Sc3Zn2Ga (space group P-3m1), (11-20)-oriented surface, 4.7 Å thick film
functional: HSE06 hybrid DFT
near-Fermi-level density of states (DOS, window half-width ≈ 0.2 eV): 0.831 states/eV per atom

BaSrZrTiO6 (space group F-43m)
functional: PBE0
calculated electronic band gap: 4.73 eV

AuCuGa2O4 (space group P-6m2), (11-20) surface, 4.5 Å film
functional: r2SCAN meta-GGA
EA: 4.17 eV

CsNaPH (space group P3m1)
functional: AM05
remark: doubtful: it includes the strain energy of another functional's geometry
ΔHf: -0.40 eV atom⁻¹

Y3RhPd2In2Sn (space group Amm2), (010)-oriented surface, 19.7 Å thick film
functional: HSE06 hybrid DFT
work function φ: 3.53 eV

Y2Sc12Se15S (space group P-4m2)
functional: AM05
near-Fermi-level density of states (DOS, window half-width ≈ 0.4 eV): 0.454 states/eV per atom

K2NaCoN6O12 (space group Fm-3), neutral nitrogen vacancy, 44-atom host supercell
functional: HSE06 hybrid DFT
calculated largest energy gap near the Fermi level: 3.291 eV
calculated energy of the lowest unoccupied state relative to the highest occupied state: 3.291 eV
M_tot per cell: 1 μB
maximum site-projected spin moment: 0.388 μB

HfTi3As2P2 (space group P3m1), (11-20)-oriented surface, 3.6 Å thick film
functional: HSE06 hybrid DFT
work function φ: 4.81 eV

Nb4Mo3Ru2 (space group P-3m1)
functional: r2SCAN meta-GGA
lattice parameter along the a axis: 4.499 Å
length of lattice vector c: 8.305 Å
density ρ: 9.829 g/cm^3
mean distance to the closest neighbouring atom: 2.743 Å
smallest interatomic separation: 2.740 Å

Li5CrCl8 (space group Cmmm), neutral Cl vacancy (next to 5 Li), 28-atom cell, from the pure elements
functional: DFT-LDA
E_form: 3.54 eV

NpRu2Si2 (space group I4/mmm), (100)-oriented surface, 8.2 Å thick film
functional: r2SCAN meta-GGA
remark: doubtful: it includes the strain energy of another functional's geometry
specific surface energy: 2.31 J m⁻²

LiLa2FeO6 (space group R-3)
functional: PBEsol+SOC
remark: not the ground state
maximum site-projected spin moment: 2.290 μB
maximum on-site orbital magnetic moment (absolute value): 0.001 μB

PtNi3 (space group Cmmm), substitutional gallium on the platinum site, substituted fraction x = 1/8
functional: DFT (PBEsol)
energy of substitution: -0.99 eV

V4CP2N (space group P-3m1), neutral N-on-P antisite, 32-atom cell
functional: DFT-LDA
near-Fermi-level density of states (DOS, window half-width ≈ 0.4 eV): 0.633 states/eV per atom

Pt4CuAl3 (space group Fmmm), (100)-oriented surface, 9.9 Å thick film
functional: EAM (force field)
specific surface energy: 1.87 J m⁻²

Mn (space group P63/mmc), (0001)-oriented surface, 5.9 Å thick film
functional: WC
remark: doubtful: it includes the strain energy of another functional's geometry
specific surface energy: 3.15 J m⁻²